{"compound": "CsBaBr3", "space_group": "Pnma", "method": "DFT-r2SCAN", "crystallographic density Dx [g/cm³]": 4.17, "energy above the convex hull of competing phases [meV per atom]": 21, "cohesive energy [eV per atom]": 3.67, "expt.": "CsBaBr3 (phase not stated): density 3.8 g/cm³ (single crystal, Eu-doped)"}
{"compound": "CsLiSc2S4", "space_group": "R-3m", "method": "DFT-HSE06", "calculated energy gap [eV]": 2.50}
{"compound": "delafossite LaCuO2", "method": "r2SCAN+rVV10", "crystallographic density Dx [g/cm³]": 5.43, "energy above the convex hull of competing phases [meV per atom]": 56, "cohesive energy [eV per atom]": 6.02}
{"compound": "AlS", "space_group": "R3m", "method": "r2SCAN+rVV10", "average volume per atom [Å³/atom]": 21.8}